Simulation summary

| formula | system | method | remark | spin-spin contribution to the zero-field splitting D [MHz] | magnitude of the zero-field splitting parameter E (spin-spin contribution only) [MHz] |
|---|---|---|---|---|---|
| beta-silicon carbide | beryllium-on-silicon substitution, 3C polytype, charge 0, spin 1, about C2v symmetry | r2SCAN on HSE06 geometries | such values missed their lab check; not corrected for spin contamination | 1805 | 490 |